First-principles data

- InGaAlN3 [P2_1]: GW (G₀W₀@PBE) computed electronic band gap 2.64 eV
- RbAgS [P4/nmm]: PBEsol+D3(BJ) computed electronic band gap 0.69 eV